Computed values

Task: estimate the PET-MAD corrected by r²SCAN, by classical dynamics result for cubic perovskite SrNbO3 [Pm-3m] (temperature: 1600).
Answer: average coefficient of linear thermal expansion between 300 K and 1600 K from MD simulations using a DFT-corrected machine-learning potential 9.6 10⁻⁶/K

Task: estimate the PET-MAD corrected by r²SCAN, by classical dynamics result for Zr16N17 [P-3m1] (temperature: 1600).
Answer: average coefficient of linear thermal expansion between 300 K and 1600 K from MD simulations using a DFT-corrected machine-learning potential 7.0 10⁻⁶/K